First-principles data

According to r²SCAN on HSE06 geometries, Mo substituting for Zn in ZnO (charge +3, spin 1/2, about Cs symmetry, nucleus: O with 3 Zn at 1.95 to 1.98 Å and 1 Mo at 2.16 Å, 2.16 Å from the atom with the most spin) (remark: in a test radical the isotropic part was over 25% off the all-electron value) has a ¹⁷O A_iso of -0.54 MHz and a ¹⁷O dipolar hyperfine coupling T (A∥ = a_iso + 2T) of -1.70 MHz. At the r²SCAN+rVV10 level, the band of the O-H stretch of OH bonded to Hf and Si (one mode per cell) at the reacting site before the step O-H* + O-Hf(OMe)3* → (O)2Hf(OMe)2* + MeOH (earlier: Hf(OMe)4 monomer binds at O-H and loses OMe as MeOH) on amorphous SiO2 with a surface OH density of 4.1 nm⁻² (1.5 nm² supercell) (remark: such values missed their lab check in r2SCAN+rVV10; one small patch, and a learned potential made the glass) shows a wave number (harmonic) of 3771 cm⁻¹, a Morse estimate of the anharmonic vibrational wave number of 3583 cm⁻¹ and a harmonic freq. (deuterated, H → D) of 2746 cm⁻¹. According to r²SCAN+rVV10, a parallel bilayer of MgBr2 on GaSe with its upper layer shifted 1/6 of the cell's long diagonal from AbbA AbC stacking (sites lettered from the bottom, anions in capitals, strained to a common lattice, AbbA BcA is at 1/3) (remark: not checked against measurements) has a total energy with respect to AbbA BcA stacking of 34.85 meV per unit cell, a vdW gap d_vdW (atomic plane to atomic plane) of 3.680 Å and an electrostatic potential jump from the vacuum below to the vacuum above of 58.2 mV. According to r²SCAN-D4//ωB97X-D3(BJ), the gas-phase abstraction process Al(CH3CH(CH3)O)(CH3)2 + O → Al(CH3C(CH3)O)(CH3)2 + OH (remark: the same calculation in ωB97M-V missed its lab check on activation energies; the saddle lies below the separated products) has an enthalpic barrier at 298 K from infinitely separated reactants along the triplet reaction path of -188.7 kJ/mol. At the HSE06-D3(BJ)//r²SCAN+rVV10 level, the etch step *GaBr + Br2(g) → *GaBr-Br + Br (on 1 As), where Br is shared with Ga (Br2 splitting its Br-Br bond; once the site has reacted with 1 Br2) on clean GaAs(110) surface (1.35 nm² supercell) (remark: its k-points omit Γ, so the gap may be too wide; the molecule first splits at other atoms; the saddle covers only a later part of the step) shows a theoretical transition-state bandgap of the thin slab with surface states of 1.90 eV. According to r2SCAN meta-GGA, an O atom (bonded to 5 Zn; 3.83 Å from the defect) at interstitial H (charge +1; as a hydroxyl; nearest metals Zn at 2.4 Å, Zn at 2.6 Å, Zn at 2.6 Å, Zn at 2.8 Å and Zn at 2.9 Å) in amorphous In-Zn oxide (In:Zn = 1:5) (remark: not checked against measurements; a learned potential made the glass; includes a lasting rearrangement of the glass; without the cell's charged background, about 0.2 eV higher per unit of positive charge; with the core hole its sign may differ) has an initial-state O 1s core-level binding energy shift relative to the O average in the defect-free film of 0.03 eV and an initial-state oxygen 1s core-electron binding energy minus that of the same atom without the defect of -0.08 eV. According to rev-vdW-DF2 with HSE06 band edges, C substituting for Al in InAl3P4 (space group #215) (chemically ordered alloy, elemental reservoirs (Δμi = 0 for all species)) (remark: not checked against measurements) has a midgap formation energy of 4.80 eV and a most stable charge state with the Fermi level at midgap of 1 e. According to LAK on r²SCAN geometries, an O atom (bonded to 2 Ga and 1 Zn; 2.71 Å from the defect) at an O vacancy holding one H (charge +1; as H on metal; the missing O was bonded to 3 Ga and 1 Zn; nearest metals Ga at 1.8 Å, Ga at 2.0 Å, Ga at 2.4 Å, Zn at 2.6 Å and Ga at 3.6 Å) in amorphous 1:4:1 indium-gallium-zinc oxide (remark: such values missed their lab check; a learned potential made the glass) has an oxygen-17 quadrupolar coupling C_Q of 4.61 MHz. At the binary-encounter-Bethe (BEB) theory on Hartree-Fock orbitals with an ωB97M-V threshold level, gaseous Sc(OH)(OEt)2 (name: diethoxo(hydroxo)scandium) (remark: not checked against measurements) shows a total ionisation cross section σ_ion for 70 eV electrons of 18.6 Å², a total ionisation cross section σ_ion for 100 eV electrons of 18.6 Å², a total ionisation cross section σ_ion for 200 eV electrons of 15.4 Å², a total ionisation cross section σ_ion for 500 eV electrons of 9.33 Å² and a total ionisation cross section σ_ion for 1000 eV electrons of 5.73 Å². According to PBEsol on HSE06 geometries, the model's only O atom bonded to one H and one Si in the amorphous SiO2 in a stack of SiO2 on 3C-SiC(001) (remark: atoms' shifts narrowly missed their lab check; one small model of the interface) has an O 1s binding energy shift without final-state screening, with zero at the mean line inside the amorphous SiO2 film of -0.31 eV. According to r²SCAN+rVV10, the polar Pca2₁ phase of HfO2 with 12.5 cat.% Ti ((001)-oriented film at 0% epitaxial strain, biaxial, one Hf28Ti4O64 special quasirandom structure, uniform switching through the Pbcm phase, oxygen ions passing through the cation planes) has a mean displacement of the anion sublattice relative to the cation sublattice of 0.696 Å and a Z* of an anion averaged over its travel of -2.04 e. According to r²SCAN+rVV10 on rev-vdW-DF2 geometries, an ordered monolayer of the phosphonic acid C6H7O3P (R-PO(OH)2 → RPO3H* + ½ H2, R = phenyl) on clean Cu(110) (remark: this kind of calculation missed its lab check; at one density or more, a proton has passed between the heads, so the equation gives their average form) has a molecular areal density of lowest energy per molecule (candidates 3.19, 3.72 and 4.46) of 3.72 molecules/nm². At the DD-PBE0 on HSE06 geometries level, Ca on Hf's site next to interstitial Cu in monoclinic HfO2 (space group P21/c) (charge 0, spin 1/2, about C1 symmetry, nucleus: Ca with 7 O at 2.19 to 2.40 Å and 1 Cu at 2.52 Å, part of the defect, 2.52 Å from the atom with the most spin) (remark: the isotropic part lacks core polarization) shows an isotropic hyperfine coupling constant a_iso of ⁴³Ca of 1.51 MHz and an anisotropic ⁴³Ca hyperfine constant b (A∥ = a + 2b) of -0.10 MHz. At the rev-vdW-DF2 level, the reaction RuCp2* → Ru(Cp)* + (Cp)* on Ru(10-15) precovered with 8.9 CO per nm² (1.69 nm² cell) (remark: the saddle has no imaginary mode on a rigid slab) shows a breaking Ru-C bond distance at the TS of 3.10 Å, a total net Bader charge of the adsorbed species in the TS geometry of 0.39 e and a zero-point energy correction to the forward activation energy of 0.05 eV. At the LAK on r²SCAN geometries level, an O atom (bonded to 3 In at 2.04 to 2.09 Å) in glassy In2O3 (quenched, defect-free, sample ID 5) (remark: such values missed their lab check; a learned potential made the glass) shows an oxygen-17 quadrupolar coupling C_Q of 4.62 MHz. At the harmonic transition-state theory on optB88-vdW//rev-vdW-DF2 level, O loss from MoO2Cl2* to give MoOCl2* and O* on the Si-terminated (112) facet of tetragonal-phase MoSi2 already carrying 7.3 H adatoms per nm² (1.24 nm² surface supercell) (remark: the same calculation in rev-vdW-DF2 missed its lab check on clean surfaces' barriers; the surface itself rearranges; the layer rearranges into a higher form than its reference, and a lower one may exist; an adsorbed state may be short-lived; it may split as it lands; may be too fast, as any rise to the separated fragments isn't counted) shows a lg(k_fwd/s⁻¹) at 200 °C of 6.3, a lg(k_fwd/s⁻¹) at 300 °C of 7.5 and a lg(k_fwd/s⁻¹) at 400 °C of 8.4. According to r²SCAN with semicore states, an O atom (bonded to 3 In and 1 Ga at 1.94 to 2.34 Å) in amorphous In-Ga oxide (In:Ga = 2:1) (defect-free, quenched sample 8) (remark: such values missed their lab check; a learned potential made the glass) has an oxygen-17 quadrupolar coupling C_Q of -2.51 MHz. At the LAK on r²SCAN geometries level, amorphous 1:2:1 indium-gallium-zinc oxide (no defects) (remark: such values missed their lab check; a learned potential made the glass) shows a per-sample mean magnitude of the ¹⁷O nuclear quadrupole coupling constant C_Q, averaged across 8 quenched samples of 3.87 MHz, a mean absolute ¹⁷O quadrupolar coupling constant C_Q (minimum of 8 quenched samples) of 3.69 MHz, a highest per-sample mean magnitude of the ¹⁷O nuclear quadrupole coupling constant C_Q across 8 quenched samples of 4.07 MHz, a 1σ configurational spread of the mean ¹⁷O quadrupole coupling magnitude C_Q among 8 quenched configurations of 0.14 MHz, a mean size of the quadrupole coupling C_Q of ⁶⁷Zn, mean over 8 quenched samples of 23.0 MHz and a mean size of the quadrupole coupling C_Q of ⁶⁷Zn, lowest of 8 quenched samples of 18.2 MHz. At the r²SCAN+rVV10 level, the reaction O-H* + Ta(NMe2)5 → O-Ta(NMe2)4* + HNMe2 (first ligand exchange) on La2O3 (0001) (hexagonal, hydroxylated, 10.0 OH/nm²) (surface cell area 1.20 nm²) shows a R(H-N) in the transition-state geometry, new bond of 1.45 Å, a R(Ta-O) in the transition-state geometry, new bond of 2.11 Å, a transition-state interatomic distance of the O–H bond broken in the reaction of 1.12 Å, a transition-state interatomic distance of the Ta–N bond broken in the reaction of 2.27 Å and a lower bound on the TS imaginary frequency of 655 cm⁻¹. At the r²SCAN+rVV10 level, the reaction Mg-O + NH3 → Mg-NH2 + H-O of one molecule with one Mg-O bond in CaMgSi2O6 with an amorphous structure (at one 2.19 Å bond picked as typical, with the attacked Mg bonded to 6 O, and the leaving O to 1 Si, 2 Mg and 1 Ca at angles of 93°, 113° and 138° to the bond, at the transition state) (remark: a learned potential made the glass; other bonds change too) shows a net Bader charge of the magnesium atom under attack of 1.69 e, a net Bader charge on the departing O of -1.54 e, a Bader effective charge of the N atom originating from the molecule of -1.54 e and a Bader charge on the transferred H atom of 0.59 e. At the r²SCAN + T-matrix and Boltzmann transport level, Si on Zr's site in monoclinic ZrO2 (space group P21/c) (neutral, Si relaxed off the site, averaged over directions) (remark: this method missed its lab check; the host's anharmonic force constants fit less well than usual) shows a phononic thermal conductivity at room temperature with 1 × 10¹⁷ defects per cubic centimeter of 10.8 W/(m·K), a lattice thermal conductivity κL (300 K, 1e18 defects/cm³) of 10.7 W/(m·K), a lattice thermal conductivity at room temperature for a defect concentration of 1 × 10¹⁹ cm⁻³ of 10.5 W/(m·K), a κ_latt(300 K) at a defect concentration of 1×10²⁰ cm⁻³ of 8.58 W/(m·K) and a lattice thermal conductivity at room temperature for a defect concentration of 1 × 10²¹ cm⁻³ of 4.61 W/(m·K). At the HSE06 on r²SCAN geometries level, the recoil ejection of SiHCl2 from the surface of H-terminated Si(111) (one H per surface Si) after addition of 5.2 HCl per nm² (center-of-mass impulse on SiHCl2 along the outward normal, with its Si atom 2.82 Å below the highest atom and 1 Si-Si bond to the substrate, cell area 1.15 nm², T = 0 K) (remark: the same calculation in r2SCAN missed its lab check on differences between elements' cohesive energies) shows a neutral SiHCl2 removal energy at frozen geometry of 2.88 eV. According to r²SCAN+rVV10, the etch step (*Ge)2(*GeBr)GeBr + H(g) → (*Ge)(*GeBr)GeHBr + *Ge• (H• breaking the Ge-Ge back bond) on bromine-passivated Ge(100)-2×1 surface with one bromine atom on each dimer atom (1.28 nm² supercell) (remark: this method missed its lab check on barriers; for an etchant aimed at that atom, though a free one may go elsewhere; no saddle was found; semilocal DFT tends to lower or remove radicals' barriers; the barrier from the intact adsorbed state is unknown) has an activation energy barrier with the start of the path taken as zero of 0.00 eV. According to DFT (PBEsol), cation-codoped polar orthorhombic Hf0.5Zr0.5O2 containing Ca (3.12% of cation sites) and Ta (6.25% of cation sites) (at zero stress, single quasirandom Zr15Hf14Ta2CaO64 supercell without domain walls, tensor axes: 1 long axis, 3 along P (P = 0 in fluorite)) (remark: not checked against measurements) has a piezoelectric charge coefficient (d33) of -2.1 pm/V, a piezoelectric charge coefficient (d31) of -2.8 pm/V, a piezoelectric charge coefficient (d32) of -2.4 pm/V, a piezoelectric charge coefficient (d15) of -2.5 pm/V, a piezoelectric charge coefficient (d24) of 9.1 pm/V and a substrate-clamped piezoelectric response d33,f along c of -3.78 pm/V. According to PBEsol on r²SCAN+rVV10 geometries, a free-standing fluorite (Fm-3m) CeO2(100) slab with 6 cation layers (with 3 adsorbed HF per face in a 29 Å² surface unit cell) (remark: not checked against measurements; some molecules are loosely bound and turn easily; sensitive to the arrangement of H) has a vacuum-level difference ΔE_vac between the two sides (absolute value) of 0.00 eV. According to rev-vdW-DF2, atomic F adsorbed on Ru/Si-terminated CsCl-type RuSi(110) precovered with 14.4 Si per nm² (0.97 nm² surface supercell) (remark: this method missed its lab check on clean surfaces; the surface itself rearranges) has a chemisorption or physisorption energy (negative if bound) of -5.28 eV and a coverage-induced change in adsorption energy from the clean surface (positive if weaker) of -0.58 eV. At the HSE06 hybrid DFT level, Sb substituting for P in Ga3AlP4 (space group #215) (alloy with an ordered atomic arrangement) shows a stable dopant charge state q (the only one) of 0.00 e. According to r²SCAN on HSE06 geometries, a defect pair of a H interstitial defect and Ti substituting for Hf in HfZrO4 (space group #7) (polar orthorhombic phase, Hf and Zr in alternate (001) planes, charge -2, spin 1/2, about C1 symmetry, nucleus: Hf with 1 H at 1.98 Å and 7 O at 2.06 to 2.49 Å, 3.61 Å from the atom with the most spin) (remark: hardly checked against measurements for such a metal; the isotropic part lacks core polarization) has an isotropic hyperfine coupling constant of ¹⁷⁷Hf of 0.40 MHz and a dipolar ¹⁷⁷Hf hyperfine coupling constant T (A∥ = a_iso + 2T) of 0.09 MHz. According to r²SCAN with semicore states, an O atom (bonded to 2 In and 1 Zn at 1.98 to 2.12 Å) in amorphous In-Ga-Zn oxide (In:Ga:Zn = 2:1:3) (defect-free, quenched sample 3) (remark: such values missed their lab check; a learned potential made the glass) has an oxygen-17 quadrupolar coupling C_Q of 4.91 MHz. At the rev-vdW-DF2 level, an ordered monolayer of the aminosilane C15H33NSi (O-H* + R-SiMe2(NMe2) → O-SiMe2R* + HNMe2, R = undec-10-enyl) on β-Si3N4(0001) (6.0 OH/nm², 6.0 NH/nm²) (Γ = 2 molecules nm⁻², 1/cell) shows a no. of gauche bonds in tails of 0 per cell, an average number of bonds formed with the substrate of 1 per molecule and a Si_ads–O_surf bond distance of 1.68 Å. According to PBEsol + non-self-consistent spin-orbit coupling on rescaled r²SCAN geometries, a suspended (0001)-oriented film, 0.66 nm in thickness, of TaSi2 (space group #180) (at 300 K, for charge transport in the [11-20] direction in a slab of 3 atomic planes) (remark: not checked against measurements) has a G_ball/W (ΔEF = -0.2 eV) of 5.91 G₀/nm, a G_ball/W (ΔEF = -0.1 eV) of 6.20 G₀/nm, a G_ball/W (ΔEF = +0.1 eV) of 5.25 G₀/nm and a G_ball/W (ΔEF = +0.2 eV) of 5.05 G₀/nm. At the PBEsol on r²SCAN geometries level, Co_i diffusion in TaN (space group #189) (remark: not checked against measurements; may not be converged with the cell's size) shows a dissolution energy of Co at the rate-limiting saddle point (reference: bulk cobalt) of 7.01 eV.